With GW (G0W0 from r2SCAN), we obtain for MgSe (magnesium selenide) (No. 136) a theoretical band gap of 4.47 eV. Experiment gives MgSe (zinc blende, F-43m) a band gap of 4.05 eV (300 K).